Calculations on Os on Hf's site in monoclinic HfO2 (space group P21/c) (charge -1, spin 1/2, about C1 symmetry, nucleus: Hf with 7 O at 2.03 to 2.26 Å, 3.33 Å from the atom with the most spin) with DD-PBE0 on HSE06 geometries (remark: hardly checked against measurements for such a metal; the isotropic part lacks core polarization) yield an isotropic hyperfine coupling constant of ¹⁷⁷Hf of 13.4 MHz and a dipolar ¹⁷⁷Hf hyperfine coupling constant T (A∥ = a_iso + 2T) of 0.58 MHz.

Calculations on Y on Zr's site next to Y on Zr's site in HfZrO4 (space group Pc) (polar orthorhombic phase, Hf and Zr in alternate (001) planes, charge -1, spin 1/2, about C1 symmetry, nucleus: Hf with 7 O at 2.09 to 2.25 Å, 2.1 Å from the atom with the most spin) with r²SCAN on HSE06 geometries (remark: this charge is never the stable one; the isotropic part lacks core polarization) yield an isotropic hyperfine coupling constant of ¹⁷⁷Hf of -18.9 MHz and a dipolar ¹⁷⁷Hf hyperfine coupling constant T (A∥ = a_iso + 2T) of -0.60 MHz.

Calculations on the Hf–Hf complex (Hf_{Si}–Hf_{Si}) in quartz (silica) (space group P3_221) (charge -1, spin 1/2, about C1 symmetry, nucleus: Hf with 4 O at 1.95 to 1.98 Å, part of the defect and with the most spin) with r²SCAN on HSE06 geometries (remark: hardly checked against measurements for such a metal; the orbital term is left out, and may be large; the isotropic part lacks core polarization) yield an isotropic hyperfine coupling constant of ¹⁷⁷Hf of 370 MHz and a dipolar ¹⁷⁷Hf hyperfine coupling constant T (A∥ = a_iso + 2T) of 10.3 MHz.